With mTASK, we obtain for the neutral V_La defect (site 3 of 3) in Ca3La5Se8 in R-3m, No. 166 (32-atom simulation cell) a density of states within about 0.4 eV of the Fermi energy of 0.327 states/eV per atom. With r²SCAN+SOC, we obtain for the Ge_In defect in MgTiPdIn in P4mm, No. 99 (1-in-8 replacement) a density of states within about 0.4 eV of the Fermi energy of 0.718 states/eV per atom. With GGA-PBEsol, we obtain for VW2Fe4Ga in Pmmm, No. 47 a density of states within about 0.4 eV of the Fermi energy of 0.966 states/eV per atom, a spin polarization around the Fermi energy of 51.08 %, a Hill-averaged shear modulus G_H of 75.30 GPa, a modulus of elasticity (Hill average) of 205.3 GPa, a Γ-point frequency of the computational cell's topmost phonon branch of 275.4 cm⁻¹ and a max. atomic spin moment m_s of 1.491 μ_B. With r²SCAN, we obtain for the Sc_Hf defect in Hf2GaAl3 in R-3m, No. 166 (1-in-8 replacement) a density of states within about 0.4 eV of the Fermi energy of 0.331 states/eV per atom. Calculations on TaNbNi4Cu2 in Pmm2, No. 25 with vdW-DF3-opt2 yield a density of states within about 0.4 eV of the Fermi energy of 0.613 states/eV per atom. With r²SCAN+rVV10, we obtain for the neutral S_Mo defect in NbMoS2Se2 in P-6m2, No. 187 (24-atom simulation cell) (remark: doubtful: the cells may differ in a second way, such as a distortion that only some of them made, so their differences needn't come from the stated change) a density of states within about 0.4 eV of the Fermi energy of 0.506 states/eV per atom. With mBEEF, we obtain for the Pt_Ni defect in NiIn2Te4 in I-4, No. 82 (1-in-5 replacement) a density of states within about 0.4 eV of the Fermi energy of 0.716 states/eV per atom. With vdW-DF2, we obtain for Ag4Cu5 in P3m1, No. 156 a density of states within about 0.4 eV of the Fermi energy of 0.302 states/eV per atom.